Ba2In5As5 in Pnma, orthorhombic was studied in hybrid DFT (HSE06), where its calculated band gap equals 0.6 eV. Within DFT (r2SCAN), the 119Sn Mössbauer spectrum of Sc3SnCN in P-3m1, trigonal is found to have an isomer shift against CaSnO3 or SnO2 (Sn) of 2.24 mm/s, a quadrupole splitting (Sn) of 3.09 mm/s, a field gradient Vzz (Sn) of -37.2 ×10²¹ V/m² and a field gradient's asymmetry (Sn) of 0.00. Within r2SCAN shifted to the HSE06 gap, CsPm(SO4)2 in P-3, trigonal is found to have a refractive index at 589 nm (across c) of 1.56 and a refractive index at 589 nm (along c) of 1.57. Ca3Pd2Zn7 in R-3m, rhombohedral was studied in DFT (r2SCAN), where its reflectance (450 nm) equals 61 %, its reflectance (550 nm) equals 73 %, its reflectance (633 nm) equals 77 % and its reflectance (650 nm) equals 77 %. Within DFT (r2SCAN), YRhSb in P-62m, hexagonal is found to have a permittivity at 633 nm (ε1) of 11 and a permittivity at 633 nm (ε2) of 14. Ni3IrGa2 in P2/m, monoclinic was studied in DFT (r2SCAN), where its site moments (Ir) equals 0.18 μB. Li3LaCe2S6 in C2/m, monoclinic was studied in DFT (r2SCAN), where its effective density of valence states at 300 K equals 1.3e+21 per cm³, its distance to the next valence band of its spin equals 0.00 eV and its distance to the valence top of the other spin equals 1.92 eV. Within DFT (r2SCAN), Cu3VSe4 in P-43m, cubic is found to have a shear modulus of 23.5 GPa, a Young's modulus of 58.9 GPa, a Poisson ratio of 0.25, a density of 5.32 g/cm³, a hydrostatic bulk modulus of 39.6 GPa and a universal anisotropy index of 0.18.